Simulation summary

formula & system & method & remark & electron affinity [eV] \\
\hline
SnGeS3 & sheet, +2% biaxial strain in its plane & DFT-r2SCAN & - & 3.7 \\
Sn2SeTe & sheet & vdW-DF3-opt2 & - & 3.6 \\
NbSe2Cl2 & sheet, -2% uniaxial strain in its plane, at right angles to a shortest lattice vector & DFT-r2SCAN & - & 4.1 \\
SnO (tin oxide) & 2D slab & DFT-HSE06 & doubtful: this k-mesh is coarse for a metal & 2.1 \\
Sn2GeSe6 & sheet & PBEsol+D3(BJ) & - & 5.4 \\
GeBiSbTe₄ & 2D slab, ε_biax = +3.6% in plane & DFT-r2SCAN & doubtful & 5.4 \\
ScSb₃Se₄Te₂ & 2D slab, uniaxial strain of +3% in the sheet plane, transverse to the shortest primitive vector, no Poisson relaxation & DFT (LDA) & doubtful & 5.0 \\
WMoS₃Te & 2D slab, ε_biax = +1.6% in plane & DFT-PBEsol & doubtful & 4.6 \\
Pb₂SeTe & 2D slab & rMS-RPBEl & doubtful & 3.2 \\
ZnCl₂ (zinc chloride) & 2D slab, ε_biax = +1.5% in plane & DFT (LDA) & - & 3.3 \\
Sb₂SeS₂ & 2D slab, ε_biax = +1.5% in plane & PBEsol+D3(BJ) & - & 4.5 \\
NpSO5 & sheet, +1.2% biaxial strain in its plane & DFT-HSE06 & - & 5.4 \\
GeBiSbS4 & sheet & HSE06@PBE & - & 4.8 \\
Pt₃S₂Te₂Se₂ & 2D slab & DFT-r2SCAN & - & 4.4 \\
Ge2SeTe & sheet, -1.5% uniaxial strain along a shortest lattice vector & DFT (LDA) & doubtful & 3.8 \\
ScGeBiTe₄ & 2D slab & DFT-PBEsol & doubtful & 4.8 \\
AmOBr & sheet, +2.25% biaxial strain in its plane & LDA+U+SOC & - & 4.4 \\
Bi₂O₂ClBr & 2D slab, ε_biax = +1% in plane & DFT-PBEsol & doubtful & 4.9 \\
ZrS2 & sheet & rev-vdW-DF2 & - & 5.6 \\
In2SeS & sheet & DFT-r2SCAN & doubtful & 4.3 \\
Mo₂S₂SeTe & 2D slab, ε_biax = +2.4% in plane & MGGAC & doubtful & 5.0 \\
WMoS₃Se & 2D slab, +2% in-plane uniaxial strain perpendicular to the shortest lattice vector & DFT-r2SCAN & doubtful & 4.5 \\
BiOI & 2D slab, ε_biax = +0.75% in plane & DFT (LDA) & - & 5.0 \\
Ge₂Bi₂Te₅ & 2D slab & DFT-HSE06 & - & 4.1 \\